formula, system, method, remark, result
C in place of one Si atom 1.5 Å below the Si-terminated CoSi2(111) surface, -, r²SCAN+rVV10 on rescaled rev-vdW-DF2 geometries, "the same calculation in rev-vdW-DF2 missed its lab check on pure metals; the thin clean slab is slightly more stable with its upper planes slid; a whole plane shifted sideways, so it may depend on the slab's size", "substitutional incorporation energy (C supplied by gaseous CH4 minus 2 H2, displaced Si going to crystalline Si) 4.41 eV"
clean RuAl(110), "C atom (bonded to H, 2 C and Co; one of 5 alike) of intact adsorbed CoCp(CO)2, 1.00 nm⁻² coverage", PBEsol ΔSCF on r²SCAN+rVV10 geometries, "its lab check passed, but had no case like this", C 1s XPS peak position on a Fermi-referenced binding-energy scale calibrated with one measured line 284.54 eV